First-principles data

According to RPBE ΔSCF on r2SCAN+rVV10 geometries, a surface Mo atom (bonded to H and 10 Mo, and to C of the adsorbate; 0.1 Å above the adsorbate-free surface's top heavy atom; one of 2 alike) beside reacted C2H4 (split into C2H2 (on Mo) and 2 × H (on Mo)) on pristine Mo(110) (adsorbed at an areal density of 0.89/nm²) (remark: other products may be lower) has a binding energy of the Mo 3d5/2 photoemission line (zero at the Fermi level, calibrated using one measured line) of 227.94 eV and a Mo 3d5/2 binding energy shift relative to the substrate peak of 0.05 eV.

At the PBEsol ΔSCF on r2SCAN+rVV10 geometries level, a Mo atom (in Cl3Mo; bonded to 3 Cl, and to 4 Si and 3 Co of the surface) of reacted MoCl5 (split into Cl3Mo (on Co and Si), Cl (on Co and Si) and Cl (on Si)) on bare CoSi2(111), ending in a Si-Co-Si trilayer (coverage 0.91 per nm²) (remark: its lab check passed, but had no case like this; its calibration, in a metal, may not carry over; other products may be lower; less sure for a transition metal in a compound) shows a binding energy of the Mo 3d5/2 photoemission line (zero at the Fermi level, calibrated using one measured line) of 227.49 eV.